DFT results

PBE0-D3(BJ) predicts that gaseous Ca(acac)2 (acac: acetylacetonato) has a distance from the central Ca to the ligand O atom of 2.220 angstrom, an IAO atomic charge at the Ca centre of 1.81 e and a q(Ca) of the central atom from Bader analysis of 1.67 e. PBE0-D3(BJ) gives gaseous Ca(OAc)2 a distance from the central Ca to the ligand O atom of 2.265 angstrom, an IAO atomic charge at the Ca centre of 1.81 e and a q(Ca) of the central atom from Bader analysis of 1.66 e. ωB97X-D3(BJ) predicts that gaseous Ca(O2CH)2 (name: bis(formato)calcium) has a Ca(center)–O(ligand) distance of 2.297 angstrom, a narrowest O–Ca–O angle of 58 degrees and a largest ∠O–Ca–O of 140 degrees.